When a (0 2 1)-oriented surface of orthorhombic KNaAuSb (space group Pmmn) is calculated with r2SCAN+rVV10, the surface formation energy is 0.47 J m-2. When a (0 1 0)-oriented surface of orthorhombic ordered ZnSb0.5As0.5 (space group P2_12_12_1) is calculated with r2SCAN+rVV10, the surface formation energy is 0.60 J m-2. We ran PBEsol on the (110) surface of Ag3In8Ga (space group C2) and found that its surface formation energy is 0.68 J m-2. When a (10-13)-oriented surface of hexagonal GaP (space group P6_3/mmc) is calculated with r²SCAN (remark: perhaps lowered by a distortion), the surface formation energy is 0.10 J m-2. Experimentally, GaP (zinc-blende, F-43m) has a surface energy of 1.9 J/m² ((110) face). When the (100) surface of Sc4SbI5 (space group C2/m) is calculated with PBEsol, the surface formation energy is 0.14 J m-2. We ran r²SCAN on a (1 1 1)-oriented surface of orthorhombic ThIrSb3 (space group Pbcm) and found that its surface formation energy is 0.89 J m-2. We ran r2SCAN+U on a (0 1 2)-oriented surface of monoclinic La3CuO6 (space group P2/m) and found that its surface formation energy is 0.99 J m-2. When a (1 1 0)-oriented surface of cubic Sc3Al5O12 (space group Ia-3d) is calculated with r²SCAN, the surface formation energy is 2.19 J m-2. We ran r²SCAN on a (10-11)-oriented surface of rhombohedral Al5BO5 (space group R3) and found that its surface formation energy is 1.27 J m-2. We ran r²SCAN on a (1 0 1)-oriented surface of tetragonal ZnPtO2 (space group P-4m2) and found that its surface formation energy is 1.24 J m-2. We ran r²SCAN on a (4 0 1)-oriented surface of monoclinic Pt2Hf3O10 (space group C2/m) and found that its surface formation energy is 1.10 J m-2. We ran r²SCAN on a (10-11)-oriented surface of rhombohedral CoGa4 (space group R-3m) (without spin polarization) and found that its surface formation energy is 0.64 J m-2. We ran r²SCAN on a (0001)-oriented surface of rhombohedral Na3CaCrRe3B8P16 (space group R3m) (without spin polarization) and found that its surface formation energy is 0.97 J m-2. When the (102) surface of PdHgAs (space group I4/mmm) is calculated with PBEsol, the surface formation energy is 0.69 J m-2. When a (3 3 1)-oriented surface of cubic Laves phase CuBe2 is calculated with r²SCAN, the surface formation energy is 2.56 J m-2. When a (0 0 1)-oriented surface of orthorhombic Cs2TeSe2 (space group Cmc2_1) is calculated with r2SCAN+rVV10, the surface formation energy is 0.26 J m-2. We ran r²SCAN on the (310) surface of Bi4GeO7Te (space group Pmc21) and found that its surface formation energy is 0.56 J m-2. We ran r²SCAN on a (1 3 0)-oriented surface of orthorhombic ScTc2SiC (space group Cmcm) and found that its surface formation energy is 2.26 J m-2. We ran r²SCAN on a (1 0 1)-oriented surface of orthorhombic In2GeTe3 (space group Imm2) and found that its surface formation energy is 0.24 J m-2. When the (0001) surface of Sm3O4F (space group R-3m) is calculated with r²SCAN, the surface formation energy is 0.47 J m-2. We ran r2SCAN+rVV10 on a (2 1 0)-oriented surface of orthorhombic YIn11N12 (space group Cmc2_1) and found that its surface formation energy is 1.71 J m-2. When a (2 1 1)-oriented surface of orthorhombic Mo2O3 (space group Pbcn) is calculated with r2SCAN+U, the surface formation energy is 1.89 J m-2. We ran r2SCAN+rVV10 on a (10-13)-oriented surface of trigonal AuBi2 (space group P-3m1) and found that its surface formation energy is 0.61 J m-2. When a (0 0 1)-oriented surface of orthorhombic YZrRu (space group Pnma) is calculated with PBEsol, the surface formation energy is 1.42 J m-2.